Calculated properties

Compound; Space group; Method; Remark; Magnetization M [Bohr magnetons per atom]
RbV3O8; P21/m; r2SCAN; -; 0.00
Th2Mg2C3; I213, #199; r²SCAN+rVV10; -; 0.00
Hg2InGa2AlS8; C2, #5; HSE06+D3; -; 0.00
Sn2BiTe; R-3m, #166; r²SCAN+rVV10; -; 0.00
Ba2ZnWO6; P-3m1, #164; r²SCAN+rVV10; -; 0.00
GeAs2Te4; R-3m; HSE06+D3; -; 0.00
Bi2Mg16Cd7Te23; P1; HSEsol; -; 0.00
NiGaAl; F-43m, #216; r2SCAN; -; 0.00
Fe7Pd6; Pbam, #55; r2SCAN; -; 1.71
Ni3Cu; I4/mmm, #139; r2SCAN; -; 0.48
CaSnSe2; Cmcm; optB86b-vdW; -; 0.00
Au8RuV7O32; Cmm2, #35; r²SCAN+U+rVV10; -; 0.00
Ti4Ge2N3; Cmce, #64; r2SCAN; -; 0.00
LiNb8O16; P-1, #2; r²SCANh; the magnetic order is undecided; 0.04
Rb2Zn2O3; P21/m, #11; HSE06; -; 0.00
NaAg3Ru2(SO4)6; C2/m, #12; r2SCAN; -; 0.00